| crystal | symmetry | theory | ΔH$_{f}$ [eV atom⁻¹] |
|---|---|---|---|
| SrThV$_{2}$O$_{8}$ (strontium thorium vanadium oxide) | I-4m2 | DFT (r2SCAN) | -3.23 |